First-principles data

* Ga₂MgTe₄ in Aem2, no. 39: HSE12 median optical transition energy 5.231 eV
* Cs₂FGaH₄ in P4/mmm, no. 123, with the lattice vectors of Cs₂AlH₄F: DFT (r2SCAN) median optical transition energy 8.610 eV
* bismuth selenoiodide in P2₁/m, no. 11: r2SCAN+D4 median optical transition energy 3.920 eV
* GaAlNP in Pmn21: r2SCAN+D3(BJ) median optical transition energy 5.564 eV
* BiO₆SbZn₂ in R3̄, no. 148: DFT (r2SCAN) median optical transition energy 7.263 eV
* CuSiBiS in R3m: DFT (PBEsol) median optical transition energy 2.855 eV
* zinc-blende SiSn: TASK median optical transition energy 3.989 eV
* Mg₂O₆TiZr in R3, no. 146, +3% (112̄0) biaxial strain: DFT (r2SCAN) median optical transition energy 7.539 eV, strain energy 17.11 meV atom⁻¹, mean biaxial stress (tension positive) 8.336 GPa
* magnesium tantalate in C2/m, no. 12, with the lattice vectors of MgV₂O₆: DFT (PBEsol) median optical transition energy 8.432 eV
* CoH₆Rb₃ in Fm3̄m, no. 225: DFT (r2SCAN) median optical transition energy 7.064 eV
* Cu₂MoSe₄ in I4̄2m, no. 121, [100]–[001] shear strain: +2.4%: r2SCAN+rVV10 median optical transition energy 3.429 eV, strain energy 0.527 meV atom⁻¹, τ_shear 0.299 GPa
* trirutile zinc tantalate, +1.5% (100) biaxial strain: DFT (r2SCAN) median optical transition energy 7.097 eV, strain energy 4.518 meV atom⁻¹, mean biaxial stress (tension positive) 4.365 GPa
* AgAu₂Bi₂FrK₂ in C2/m, no. 12: DFT (PBEsol) median optical transition energy 2.318 eV
* LuNO₂Ti in Imma, no. 74: mBJ median optical transition energy 5.534 eV
* CuO₃Sc in Pbcm, no. 57: DFT (PBEsol) median optical transition energy 2.594 eV
* Cl₄LiLu in I4₁/a, no. 88: DFT (PBEsol) median optical transition energy 8.585 eV, hole effective mass m_h* harmonically averaged over directions 1.734 mₑ
* Ca₂H₂O₃ in P3̄m1, no. 164, uniaxial strain ∥ [112̄0]: +1.6%: HSE06+BSE median optical transition energy 8.911 eV
* Br₆Ca₂KTl in R3, no. 146: DFT (r2SCAN) median optical transition energy 8.236 eV
* YAlCO in P63mc: HSE06+BSE median optical transition energy 5.670 eV
* I₂SeSr₂ in P3̄m1, no. 164, with the lattice vectors of Sr₂TeI₂: rev-vdW-DF2 median optical transition energy 6.134 eV
* Ag₂GeMgSe₄ in Ama2, no. 40: DFT (PBEsol) median optical transition energy 3.131 eV, energy difference ΔE with respect to the I4̄ ordered configuration 8.530 meV atom⁻¹
* BrSbTe in P3m1, no. 156: DFT (r2SCAN) median optical transition energy 3.452 eV
* LaBiIn2O6 in Pmn21, -0.5% biaxial strain in the (010) plane: DFT (PBEsol) median optical transition energy 6.370 eV, strain energy 0.529 meV atom⁻¹, mean biaxial stress (tension positive) -1.007 GPa
* TlGaCl6 in C2: DFT-LDA median optical transition energy 7.467 eV